formula; symmetry; functional; V/N [Å³/atom]
triclinic ReTe2; P-1, No. 2; r²SCAN+rVV10; 26.1
rhombohedral CaSr8Ba4; R-3m, No. 166; r²SCAN+rVV10; 55.9